First-principles data

Crystal & Space group & Method & Mean linear thermal expansivity at 300 K calculated with a machine-learned force field (MLFF) [10⁻⁶/K] & Average coefficient of linear thermal expansion between 300 and 1000 K from a machine-learned interatomic potential [10⁻⁶/K] & Grüneisen parameter γ at 300 K (MLIP) & Thermal pressure coefficient αK_T at 300 K (MLIP) [MPa/K] & a-axis CTE at 300 K (MLIP) [10⁻⁶/K] & Linear thermal expansion coefficient along the b axis at 300 K from a machine-learned potential [10⁻⁶/K] \\
\hline
tetragonal Ho$_2$AlSi$_2$ & P4/mbm, No. 127 & a learned potential, quasi-harmonic to first order, on a structure that the potential relaxed and DFT didn't & 11.2 & 11.9 & 1.65 & 3.19 & 14.1 & 14.1 \\